{"formula": "K3W4O12", "sg": "#229", "case": "uniaxially strained by -2% along [001]", "xc": "PBEsol", "electronic density of states near the Fermi level (within about 0.4 eV) [states/eV per atom]": 0.170, "strain energy per atom [meV/atom]": 8.245, "σ (uniaxial, tension positive) [GPa]": -11.10}
{"formula": "TaNbCo4", "sg": "#187", "case": "antiferromagnetic order between adjacent (11-20) planes", "xc": "PBEsol", "electronic density of states near the Fermi level (within about 0.4 eV) [states/eV per atom]": 1.440, "near-E_F spin polarization [%]": -3.47, "energy relative to the ferromagnetically initialized state [meV per Co atom]": 0.00}